| crystal | space group | method | mixing energy relative to MnAlSi and MnAlGe in the I4mm structure [meV atom⁻¹] |
|---|---|---|---|
| Mn3Al3Si2Ge | Fmm2 | RPA@r²SCAN | 6.579 |